compound; space group; case; theory; result
Ba4SeTe3; Cmmm; P substituting for Se, 1 in 4; r2SCAN; total magnetization of the cell 1 μB
(11-20)-oriented LaRbSe2 surface; R-3m, rhombohedral; 8.8 Å thick film; r2SCAN; ionization energy 4.53 eV